Simulation summary

CCSD(T)//ωB97X-D3(BJ) run on gas-phase dissociative ionization e⁻ + Mg(EtCp)F → Mg(EtCp)⁺ + F + 2 e⁻ (remark: not checked against measurements) finished: Eth (thermochemical, 0 K) = 12.55 eV
r²SCAN+rVV10 run on clean AlN(000-1)-2×2 with Al adatoms, reaction AlCl3(g) → AlCl2* + Cl* (dissociative adsorption; AlCl2 goes to the N rest atom and Cl to the Al adatom) at an adatom and the nearest rest atom (bare Al and bare N), 1.00 nm² cell (remark: charges from the smooth valence density) finished: Σq_Bader over the gas-derived atoms at the TS = -0.14 e, summed Bader charge of the atoms from the gas phase in the adsorbed-product state = -0.07 e